| Compound | Case | Theory | Remark | Mean reaction energy per molecule [eV] | Reaction energy for re-adsorption of the most weakly bound molecule [eV] |
|---|---|---|---|---|---|
| bare Cu(111) surface | full inhibitor layer of 1-hexyne (bound by BuCCH → C6H9* + ½ H2), surface cell area 1.48 nm², 6.1 molecules nm⁻² | rev-vdW-DF2//r2SCAN+rVV10 | r2SCAN+rVV10 missed its lab check on layers' densities and losses | -0.89 | -1.25 |
| bare W(110) surface | full inhibitor layer of aniline (bound by aniline → C6H6N* + ½ H2), surface cell area 1.48 nm², 2.0 molecules nm⁻² | r2SCAN+rVV10 | this method missed its lab check on layers' densities and losses; the full layer's count is a toss-up | -2.94 | -2.83 |
| amorphous SiO2 with 4.1 OH per nm² | full inhibitor layer of phenol (bound by phenol + OH* → C6H5O* + H2O), 1.45 nm² cell, 4.1 molecules per nm² | HSE06-D3(BJ)//r2SCAN+rVV10 | r2SCAN+rVV10 missed its lab check on layers' densities and losses; one patch of a glass that a learned potential made; the slab has a lower form; this layer may not form | -0.17 | 0.23 |
| amorphous Al₂O₃ film surface with an areal OH density of 7.2/nm² | full inhibitor layer of chlorotrimethylsilane (bound by SiMe3Cl + H* → SiC3H9* + HCl), surface cell area 1.11 nm², 2.7 molecules nm⁻² | ωB97M-V//r2SCAN+rVV10 | r2SCAN+rVV10 missed its lab check on layers' densities and losses; one patch of a glass that a learned potential made; the slab has a lower form | -0.45 | -0.45 |
| clean TiN(100) | full inhibitor layer of acetic acid (bound by AcOH → C2H3O2* + ½ H2), surface cell area 1.78 nm², 5.6 molecules nm⁻² | rev-vdW-DF2//r2SCAN+rVV10 | r2SCAN+rVV10 missed its lab check on layers' densities and losses | -2.25 | -2.24 |
| amorphous Si₃N₄ with surface densities of 4.3 NH₂ and 4.3 NH per nm² | full inhibitor layer of (3-aminopropyl)triethoxysilane (bound by APTES → SiC9H22NO3* + H*, opening a bond of the surface), surface cell area 1.16 nm², 1.7 molecules nm⁻² | rev-vdW-DF2//r2SCAN+rVV10 | r2SCAN+rVV10 missed its lab check on layers' densities and losses; one patch of a glass that a learned potential made; sensitive to the site; the slab has a lower form; this layer may not form | -1.53 | -1.83 |
| amorphous HfO₂ film surface with an areal OH density of 6.7/nm² | full inhibitor layer of pivalic acid (bound by tBuCOOH + OH* → C5H9O2* + H2O), surface cell area 1.19 nm², 3.3 molecules nm⁻² | optB88-vdW//r2SCAN+rVV10 | r2SCAN+rVV10 missed its lab check on layers' densities and losses; one patch of a glass that a learned potential made | -0.84 | -0.82 |
| bare Ru(0001) | full inhibitor layer of pyridine (bound by pyridine → pyridine*), 1.57 nm² cell, 2.5 molecules per nm² | r2SCAN+rVV10 | this method missed its lab check on layers' densities and losses | -2.47 | -2.11 |
| bare Mo(110) surface | full inhibitor layer of hexafluoroacetylacetone (enol) (bound by Hhfac → C5HO2F6* + ½ H2), surface cell area 1.54 nm², 2.6 molecules nm⁻² | rev-vdW-DF2//r2SCAN+rVV10 | r2SCAN+rVV10 missed its lab check on layers' densities and losses | -3.34 | -2.43 |